DFT results

Task: estimate the SevenNet-l3i5 (machine-learned potential) result for K2NaHfOF5 [I4mm] (remark: without LO-TO splitting).
Answer: highest zone-center phonon 768 cm⁻¹

Q: What does DFT-PBEsol give for CeNi [R-3m, No. 166] (remark: without LO-TO splitting)?
A: The highest zone-center phonon is 160 cm⁻¹.

Task: estimate the PET-MAD-S 1.6+D3(BJ) (machine-learned potential) result for AgCd₂InS₄ [I-42m, No. 121] (remark: without LO-TO splitting).
Answer: highest zone-center phonon 314 cm⁻¹

Q: What does Hartree-Fock+SOC give for KIrTe₂ [P-3m1, No. 164] (remark: without LO-TO splitting)?
A: The highest zone-center phonon is 186 cm⁻¹.

Task: estimate the DFT-r2SCAN result for Y₃Ru₂Sn [P4/mmm, No. 123] (remark: without LO-TO splitting).
Answer: highest zone-center phonon 220 cm⁻¹

Q: What does PET-OMat-S (machine-learned potential) give for Na₂CuBi₃ZrS₈ [C2/m, No. 12] (remark: without LO-TO splitting)?
A: The highest zone-center phonon is 291 cm⁻¹.

Q: What does PET-OMat-S (machine-learned potential) give for Pb₃SnHg₂Te₆ [P3m1, No. 156] (remark: without LO-TO splitting)?
A: The highest zone-center phonon is 118 cm⁻¹.

Q: What does MACE-MPA-0 (machine-learned potential) give for ZrNb3Mo3Al [R3] (remark: without LO-TO splitting)?
A: The highest zone-center phonon is 250 cm⁻¹.

Task: estimate the DFT-PBEsol result for Rb₂MgF₂I₂ [I4/mmm, No. 139] (remark: without LO-TO splitting).
Answer: highest zone-center phonon 301 cm⁻¹

Q: What does PET-OMAD-S (machine-learned potential) give for ordered In₀.₅Ga₀.₅As₀.₂₅Sb₀.₇₅ [P4mm, No. 99] (remark: without LO-TO splitting)?
A: The highest zone-center phonon is 182 cm⁻¹.

Task: estimate the DFT-HSE06 result for BaRu₂SiP [I4mm, No. 107] (remark: without LO-TO splitting).
Answer: highest zone-center phonon 399 cm⁻¹

Q: What does DFT-PBEsol give for MgB₂GeN₄ [I-42m, No. 121] (remark: without LO-TO splitting)?
A: The highest zone-center phonon is 926 cm⁻¹.